DFT results

| crystal | symmetry | functional | result | lab value |
|---|---|---|---|---|
| LiMnS2 | P4/mmm | r2SCAN meta-GGA | total magnetic moment per atom 1.00 μB per atom | - |
| ordered W0.5Mo0.5B | I4_1md | time-dependent LDA | TDDFT principal electron energy-loss peak position 26.8 eV | - |
| LuGaSeS | R3m | HSE06 hybrid DFT | calculated band gap 1.59 eV | - |
| Pd3Se | I-42m | r2SCAN+rVV10 | atomic volume 15.7 Å³ per atom | - |
| LiZrOsSn | F-43m | r2SCAN meta-GGA | heat of formation -0.42 eV/atom | - |
| Sc2Ni4Pd2B | P4/mmm | r2SCAN meta-GGA | width of the spectral range with hyperbolic behavior 0.00 eV; CIELAB chroma 9; lightness index L* 82; a* value -3; CIE b* 8; plasma energy (minimum over polarisation directions) 1.84 eV | - |
| NS | Cmc21 | r2SCAN meta-GGA | heat of formation 0.59 eV/atom | S4N4 (phase not stated): formation enthalpy 460 kJ/mol (relative to amorphous sulphur and N2 gas, decomposition calorimetry) |
| RbBrClF | P4mm | HSE06 hybrid DFT | calculated minimum direct band gap 3.45 eV | - |